DFT results

crystal, space group, system, theory, formation energy with the Fermi level at midgap [eV]
Sr₃GeO₅, P4/ncc, "Cl replacing O (Cl_{O}), 4c site at fractional coordinates (0.25, 0.25, 0.21), growth optimized for forming this defect", r2SCAN with HSE06 band edges, -0.18